| crystal | symmetry | case | functional | remark | result |
|---|---|---|---|---|---|
| KInAs | P-1, no. 2 | - | DFT (PBEsol) | doubtful: it relaxed to a cell whose proportions differ from the given one's by over 8% | hole conductivity effective mass (directional harmonic mean) 0.735 m_0 |
| Bi3Sb5O14 | P1 | - | DFT (r2SCAN) | - | hole conductivity effective mass (directional harmonic mean) 2.299 m_0; median photon energy of the optical transitions 6.374 eV |
| ScInN2 | Pmc21, no. 26 | - | DFT (PBEsol) | - | hole conductivity effective mass (directional harmonic mean) 1.590 m_0; arithmetic mean of the Voigt and Reuss shear moduli 43.76 GPa; Young's modulus (Voigt–Reuss–Hill average) 118.8 GPa; VRH Poisson's ratio 0.358; aggregate compressional wave velocity VP 6.113 km/s |
| CoSb2O3Br2 | P-1, no. 2 | two-dimensional crystal, 1-layer slab | rVV10 | not the ground state | hole conductivity effective mass (directional harmonic mean) 1.898 m_0; largest atomic spin magnetic moment 2.422 Bohr magnetons |